Simulation summary

1. HfO$_2$ + 6.25 at.% Ti (cation basis), orthorhombic Pbca, antipolar, lattice-matched to the polar phase's (001) plane under +1% biaxial strain, own minimum-energy orientation, cation disorder from a single Hf$_{30}$Ti$_2$O$_{64}$ SQS: r2SCAN+rVV10 effective coordination number around Ti 6.3, mean bond distance of Ti to its bonded neighbours 2.048 Å, effective coordination number around Hf 6.8, mean bond distance of Hf to its bonded neighbours 2.138 Å, effective coordination number around O 3.4, mean bond distance of O to its bonded neighbours 2.129 Å
2. Ruddlesden-Popper-type Ba$_4$Ti$_3$O$_{10}$, stress-free, space group Fmm2: r2SCAN+rVV10 (remark: not checked against measurements) effective number of nearest neighbors around Ti 5.5, maximum titanium offset with respect to its site in the ideal structure 0.15 Å, maximum oxygen offset with respect to its site in the ideal structure 0.11 Å